Simulation summary

[r2SCAN] aluminium [Fm-3m], I bound to a monovacancy, vacancies in equilibrium, under 1 bar each of HI and H2, if no compound forms (remark: not checked against measurements): log₁₀ solubility of I (I/host atomic ratio) at 100 °C = -50.9, log₁₀ solubility of I (I/host atomic ratio) at 400 °C = -30.4, log₁₀ solubility of I (I/host atomic ratio) at 800 °C = -20.8